Computed values

Within ωB97X-D3(BJ), gaseous TiHF3⁺ (doublet, rearranged, cation of: trifluorohydridotitanium) is found to have a zero-point vibrational energy of 0.421 eV, a lowest harmonic vibrational frequency of 66 1/cm and a highest harmonic frequency of 3870 1/cm. Cl_C in C (No. 227) (charge -2, spin 1/2, about Cs symmetry, nucleus: C with 4 C at 1.53 to 1.59 Å, 4.56 Å from the atom with the most spin) was studied in DD-PBE0 on HSE06 geometries, where its ¹³C Fermi contact term a equals 25.3 MHz, its ¹³C anisotropic hyperfine parameter b (A∥ = a + 2b) equals 0.44 MHz and its Voronoi spin population of the atom equals 0.011 electrons. Within PBE0-D3(BJ)//ωB97X-D3(BJ), gaseous WClBr (name: bromochlorotungsten) (remark: not checked against measurements; a ground state's spin is unsure; the ion may have a lower form) is found to have an electron affinity (adiabatic) of 1.94 eV and an E(neutral) − E(anion) at the anion's equilibrium geometry of 2.22 eV. Within r2SCAN+rVV10, a substrate-free HfO₂ film with a thickness of 5 cation layers, cut parallel to the (111) plane of the polar Pca21 crystal (polar axis c, with 4 H2O taken up on each face and 1 × (H⁺ taken off on the positive face and H⁺ added on the negative face) per 45 Å² cell) (remark: not checked against measurements) is found to have an average Bader charge per cation in cation layer 1 from the P+ surface of 2.66 e, an average Bader charge per cation in cation layer 2 from the P+ surface of 2.66 e, an average Bader charge per cation in cation layer 3 from the P+ surface of 2.66 e, an average Bader charge per cation in cation layer 4 from the P+ surface of 2.66 e and an average Bader charge per cation in cation layer 5 from the P+ surface of 2.66 e. Within harmonic transition-state theory on rev-vdW-DF2, the reaction W((CH3)3CN)2(CH3NCH2)(N(CH3)2)* → W((CH3)3CN)2(N(CH3)2)* + CH3NCH2* on Si-terminated tetragonal WSi2(112) (remark: this method missed its lab check on barriers; the surface itself rearranges; the barrier may be too low, as DFT didn't follow the whole path) is found to have a log10 of the reverse rate constant in s⁻¹ at 300 °C, per site at unit coverages of 1.9. Si on Ga's site next to interstitial F in wurtzite GaN (P63mc) (in its lowest form at each charge) was studied in DD-r2SCAN (remark: not checked against measurements), where its Ω_rel at q = 0 equals 2.2 Å³, its rate of change of formation energy with (001) in-plane biaxial tensile strain at charge 0 equals -40 meV/%, its strain sensitivity of the defect formation energy under [100] uniaxial tensile stress, signed minimum over orientations (q = 0) equals -20 meV/% and its dE_f/dε for uniaxial stress ∥ [100] (ε > 0 in tension, q = 0, max. over orientations) equals -10 meV/%. Within DFT-r2SCAN, Rh_Zr in polar orthorhombic ZrO₂ is found to have a net atomic charge of Rh from Bader analysis, defect charge state -3 of 0.63 e. the gas-phase oxidative addition IrCp + SiH4 → IrH(SiH3)Cp was studied in r2SCAN-D4//ωB97X-D3(BJ) (remark: the same calculation in ωB97M-V missed its lab check on transition metals' reaction enthalpies; strong spin-orbit coupling is left out), where its ΔH of reaction at 298 K equals -303.8 kJ mol⁻¹. The V_O–V_Zn complex in InGaZnO₄ (No. 10) (with its cations ordered, on the O site with 2 Ga + 2 Zn neighbours at a mean 1.99 Å, net spin 0 μB at charge +2 and 1 μB at charge +1, in a metastable form at charge +1) was studied in DFT-r2SCAN (remark: one charge is never the lowest (negative U); one charge would lose its carrier to a band; such values missed their lab check), where its Franck–Condon energy E_FC in final charge state +2, from the ground-state geometry of initial charge state +1 equals 1.19 eV, its Huang–Rhys factor in charge state +2, starting from the geometry of charge state +1 equals 47, its effective mode energy in charge state +2, one-dimensional +2/+1 configuration coordinate equals 22 meV, its effective mode energy in charge state +1, one-dimensional +2/+1 configuration coordinate equals 18 meV and its emission linewidth at 0 K for hole capture by the +1 charge state equals 0.48 eV. the aqueous [Cu(C₆H₁₂NO₄)(H₂O)] complex (roughly tetrahedral, singlet, ligand bound by 1 alcohol OH, 1 amine N and 1 carboxyl O, protonated at alcohol O and coordinated alcohol O; ligand, in any protonation state: bicinate) was studied in B3LYP-D4/C-PCM with no outer waters, where its highest harmonic frequency equals 3798 1/cm. A Si atom (bonded to 4 O at 1.57 to 1.81 Å; 0.0 Å from the defect's centre; 4.0 Å into the amorphous SiO2 from the interface) at a Si dangling bond (backed by three O) (charge +1; 4.0 Å into the amorphous SiO2 from the interface) in a stack of SiO₂/Si(110) stack was studied in HSE06 ΔSCF (remark: atoms' shifts narrowly missed their lab check; one small model of the interface; atoms move off their sites; the frozen core made Si's shifts 12% too large in test molecules; includes this model's interface dipole), where its Si 2p BE shift (zero at the mean line inside defect-free Si) equals 5.21 eV. Within rev-vdW-DF2, WS₂ (3 layers, stacked AbA BcB CaC) (sites lettered from the bottom, anions in capitals, doped by two symmetric gates, carriers at 300 K, atoms held fixed, steps are vacuum above minus below, each extrapolated to the plane midway between the outermost atoms) (remark: the same calculation in r2SCAN+rVV10 missed its lab check) is found to have a potential step at an n-type carrier density of 3×10¹³ cm⁻² of -32.2 mV. Within transition-state theory on optB88-vdW//r2SCAN+rVV10, the reaction OH* + EtOH → OEt* + H2O (EtOH = ethanol) on amorphous Ta2O5 with 4.7 OH per nm² (1.27 nm² cell, gas at 10 Pa) (remark: not checked against measurements; one patch of a glass that a learned potential made; the slab has a lower form) is found to have an Arrhenius activation energy for desorption of the gaseous product at 250 °C of 0.49 eV and a log10 of the first-order rate constant for desorption of the gaseous product in s⁻¹ at 250 °C of 11.0. an O vacancy–N complex near the amorphous Al₂O₃/bixbyite In₂O₃(001) interface (2.4 Å into the bixbyite In2O3 from interface 1) was studied in DFT-r2SCAN (remark: one site in one model; not checked against measurements), where its binding energy E_b referenced to an isolated N atom, positive for a bound state, with the defect charge unchanged at +2 equals 1.39 eV, its binding energy E_b referenced to an isolated N atom, positive for a bound state, with the defect charge unchanged at +1 equals 2.52 eV, its binding energy E_b referenced to an isolated N atom, positive for a bound state, with the defect charge unchanged at 0 equals 3.97 eV, its binding energy relative to an isolated N atom (positive when bound) with the Fermi level at the valence band maximum of bixbyite In₂O₃ equals 2.23 eV, its N removal energy referenced to the free atom at E_F = (E_c + E_v)/2 of bixbyite In₂O₃ (positive if bound) equals 1.71 eV and its energy cost of removing the bound N as a free atom with E_F at the conduction band edge of bixbyite-phase In₂O₃ equals 3.88 eV. a two-atom system of uncharged Cr and Mn in free space (lowest electronic state found, head-on collision, by centre-of-mass energy) was studied in scalar-relativistic ωB97M-V (remark: not checked against measurements), where its minimum internuclear distance at a collision energy of 1000 eV equals 0.509 Å and its minimum internuclear distance at a collision energy of 3000 eV equals 0.3456 Å. atomic H on B-precovered Mo(110) (24.0 B/nm²) (1.75 nm² cell) was studied in RPBE//rev-vdW-DF2 (remark: the same calculation in rev-vdW-DF2 missed its lab check on clean surfaces; the search may have missed a lower arrangement of the layer; the clean surface's cell may differ in width), where its change in adsorbate binding energy from the clean surface (positive = weakened, negative = strengthened) equals -0.17 eV. Within ωB97X-D3(BJ), gaseous Sn(iPr)(NMe2)3⁻ (doublet, anion of: tris(dimethylamido)(isopropyl)tin) is found to have a lowest Hirshfeld group spin population among the N(CH3)2 ligands of 0.02 and a highest Hirshfeld fragment spin population among the dimethylamido ligands of 0.25. The Fᵢ–Fᵢ complex in bixbyite In₂O₃ (charge -1, spin 1/2, about C1 symmetry, nucleus: F with 2 In at 2.12 to 2.16 Å and 1 O at 2.31 Å, part of the defect, 2.31 Å from the atom with the most spin) was studied in r2SCAN on HSE06 geometries (remark: in a test radical the isotropic part was over 25% off the all-electron value), where its Fermi contact hyperfine constant for ¹⁹F equals 115 MHz and its anisotropic ¹⁹F hyperfine constant b (A∥ = a + 2b) equals 136 MHz. Within ωB97M-V//ωB97X-D3(BJ), the gas-phase dissociative ionization e⁻ + GeMe3(NEtMe) → GeMe2(NEtMe) + CH3⁺ + 2 e⁻ (remark: not checked against measurements) is found to have a minimum energy thermochemically required for the reaction at 0 K of 13.02 eV. Within DFT-r2SCAN, wurtzite AlN co-doped with Ga (16.7% of cation sites) and Y (16.7% of cation sites) (stress-free, one quasi-random Al32Ga8Y8N48 cell, single domain) (remark: not checked against measurements) is found to have a piezoelectric coefficient e33 of 1.62 C/m², a piezoelectric coefficient e31 of -0.62 C/m², a piezoelectric coefficient e15 of -0.37 C/m² and an e31,eff of a substrate-clamped thin film of -1.24 C/m². Within HSE06 + Boltzmann transport with a constant relaxation time, Li3Zn2Sn4 (P63/mmc) (r2SCAN structure) (remark: the same calculation in r2SCAN missed its lab check on Hall coefficients for a constant mean free path) is found to have a weak-field ordinary Hall coefficient at 295 K with the magnetic field along the a axis of 16.6 ×10⁻¹⁰ m³/C, an ordinary weak-field Hall coefficient at 295 K with the field along the c axis (negative for electron-like carriers) of 13.9 ×10⁻¹⁰ m³/C and an orientationally averaged weak-field ordinary Hall coefficient at 295 K of 15.7 ×10⁻¹⁰ m³/C. Within PBEsol (partly with r2SCAN force constants) + T-matrix and Boltzmann transport, interstitial Fe in β-Si3N4 (P63/m) (charge +1, 3 unpaired electrons, no free-carrier scattering, 1e20 defects/cm³, averaged over directions) (remark: the same calculation in r2SCAN missed its lab check on dopants that give free carriers; the defect's scattering is probably a little low; leaves out scattering by the defect's spin or reorientation; this method makes the pure crystal's conductivity far too high) is found to have a lattice thermal conductivity at 300 K with a boundary scattering length of 20 nm of 21.3 W/m·K, a lattice thermal conductivity at 300 K with a boundary scattering length of 100 nm of 48.8 W/m·K and a lattice thermal conductivity at 300 K with a boundary scattering length of 1000 nm of 86.4 W/m·K. wurtzite AlN co-doped with Ca (8.33% of cation sites) and Si (8.33% of cation sites) (stress-free, one quasi-random Al40Ca4Si4N48 cell) was studied in r2SCAN+rVV10, where its Bader charge of Al (average) equals 2.50 e, its Bader charge of Ca (average) equals 1.42 e, its Bader charge of Si (average) equals 3.13 e and its Bader charge of N (average) equals -2.46 e. the gas-phase ion-pair formation e⁻ + Mg(NH2)(NEtMe) → Mg(NEtMe)⁺ (rearranged) + NH2⁻ + e⁻ was studied in CCSD(T)//ωB97X-D3(BJ) (remark: not checked against measurements), where its minimum energy thermochemically required for the reaction at 0 K equals 9.53 eV. Within HSE06//r2SCAN+rVV10, fluorinated wurtzite-phase ZnO(101̄0) in a rearranged configuration with surface fluorine, at an adsorbed HF loading of 4.5/nm² (1.34 nm² cell) (remark: a rebuilt layer, which a real surface needn't reach) is found to have a VBM of the upper half of the slab vs. vacuum of -8.12 eV and a conduction band minimum of the slab's upper half relative to vacuum of -4.74 eV. SiMe3(NMe2) adsorbed on bare β-Ga2O3(010) (coverage 0.73 per nm², intact) was studied in r2SCAN+rVV10 (remark: the surface is metastable, as it has a lower form), where its net Bader charge of the adsorbate equals 0.20 e and its E_vac(after adsorption) − E_vac(before adsorption) equals -1.24 eV. Within DD-PBE0, a-InSbO_x (In:Sb = 5:1) (remark: a learned potential made the glass; not checked against measurements; larger cells give narrower gaps) is found to have a calculated gap measured between the tail states of 2.73 eV. Within a mean-field microkinetic model on r2SCAN+rVV10//rev-vdW-DF2 (worse than guessing on published processes), thermal ALD of Ir on Ir(111) from Ir(CH2CHCHCH2)Cp, then NH3, then H2 (doses: 10 Pa for 2 s then 100 Pa for 10 s then 100 Pa for 10 s, with 5 s purges) (remark: this model missed its lab check; the model has no sink for the precursor's carbon, so any that stays limits growth; self-limited growth) is found to have a net Ir growth per cycle at 300 °C of 1.7 atoms/nm² and a net Ir growth per cycle at 400 °C of 1.9 atoms/nm². Within DLPNO-CCSD(T)/CBS//B3LYP-D4 plus ωB97M-V/SMD solvation, the aqueous cleavage of the Si-Si bond of SiH3-SiH3 (a cluster model of silicon) by water (helped by NH3) (3 further explicit waters, etchant at 1 mol/L, associative path) (remark: this method missed its lab check; the change with temperature is unreliable) is found to have a log10 of the pseudo-first-order Eyring rate constant per bond in s⁻¹ at 80 °C and 1 mol/L etchant of -2.2. A Zn atom (bonded to 5 O; to 4 O without the defect; 3.50 Å from the defect) at an O vacancy (charge 0; the missing O was bonded to 4 In; nearest metals In at 1.9 Å, In at 2.2 Å, In at 2.6 Å, In at 2.7 Å and Zn at 3.2 Å) in amorphous indium gallium zinc oxide with an atomic ratio of In:Ga:Zn = 2:1:1 was studied in LAK on r2SCAN geometries (remark: such values missed their lab check; a learned potential made the glass; the sign means little, as η is near 1), where its C_Q(⁶⁷Zn) equals -26.4 MHz. Within DFT-HSE06, V_N in wurtzite AlN (No. 186) (in its lowest form at each charge) (remark: not checked against measurements) is found to have an Ω_rel at q = 0 of -0.2 Å³, a rate of change of formation energy with (001) in-plane biaxial tensile strain at charge 0 of 22 meV/%, a strain sensitivity of the defect formation energy under [100] uniaxial tensile stress, signed minimum over orientations (q = 0) of -11 meV/% and a dE_f/dε for uniaxial stress ∥ [100] (ε > 0 in tension, q = 0, max. over orientations) of 46 meV/%. Within r2SCAN+rVV10, Sn adatom on free-standing 1H-MoSe₂ monolayer with a MoSe_3 vacancy cut from the upper face, one Mo removed with three of its Se neighbours (remark: not checked against measurements; the top is a crossing of two electronic states; assumes that the spin changes freely; leaving the opening costs more) is found to have a ΔE‡ for downward passage through the sheet, relative to the landing site on the upper face of 0.35 eV and an E_a for penetration of the sheet from below, from the landing site of 0.43 eV.